Computed values

compound	symmetry	theory	shear modulus of elasticity [GPa]	elastic modulus [GPa]
Zr6C5O	C2/m	DFT (r2SCAN)	173	414